DFT results

A surface N atom (bonded to 2 Si, and to C of the adsorbate; 0.2 Å below the adsorbate-free surface's top heavy atom) beside reacted hexafluorobutadiene (split into C2F3 (on N and Si), C2F2 (on N and Si) and F (on Si)) on adsorbate-free β-Si3N4(0001) (coverage 0.67 per nm²) was studied in HSE06 ΔSCF on r²SCAN+rVV10 geometries (remark: its lab check passed, but had no case like this; the surface is metastable, as it has a lower form; other products may be lower; less sure, as electrons probably drifted into a level that the hole pulls down), where its N 1s BE (vs. E_vac of the adsorbate-free surface, one-point calibration to experiment) equals 405.68 eV and its N 1s chemical shift referenced to the substrate's own N 1s line equals 3.03 eV.

Within HSE06 ΔSCF on r²SCAN+rVV10 geometries, a surface N atom (bonded to 3 Al, and to Sn of the adsorbate; 0.1 Å above the adsorbate-free surface's top heavy atom) beside reacted Sn(NMe2)4 (split into C4H12N2Sn (on Al and N), C2H6N (on Al and N) and C2H6N (on Al)) on bare AlN(10-10) (coverage 0.59 per nm²) (remark: its lab check passed, but had no case like this; other products may be lower) is found to have a N 1s BE (vs. E_vac of the adsorbate-free surface, one-point calibration to experiment) of 400.78 eV and a N 1s chemical shift referenced to the substrate's own N 1s line of -0.34 eV.

Within r²SCAN ΔSCF on r²SCAN+rVV10 geometries, an N atom (in C16H40N4Ta; bonded to H, 2 C and Ta; donating an H bond to O) of reacted Ta(NtBu)(NEt2)3 (turned into C16H40N4Ta (with H from the slab, on O)) on hydroxylated monoclinic HfO2(-111), with 2.3 terminal OH and 2.3 bridging OH per nm² (coverage 0.57 per nm²) (remark: its lab check passed, but had no case like this; other products may be lower) is found to have a N 1s BE (vs. E_vac of the adsorbate-free surface, one-point calibration to experiment) of 404.40 eV.

An N atom (in C7H11NZr; bonded to 2 C and Zr, and to Zr of the surface) of the adsorbed product of the step O-H* + O-Zr(C5H5)(NMe2)2* → (O)2Zr(C5H5)(NMe2)* + HNMe2 (earlier: ZrCp(NMe2)3 binds at O-H and loses NMe2 as HNMe2) on hydroxylated (-111) face of monoclinic-phase ZrO2 bearing 4.5 bridging OH groups per square nanometer (coverage 0.75 per nm²) was studied in HSE06 ΔSCF on r²SCAN+rVV10 geometries (remark: its lab check passed, but had no case like this; the product may have lower forms), where its N 1s BE (vs. E_vac of the adsorbate-free surface, one-point calibration to experiment) equals 402.63 eV.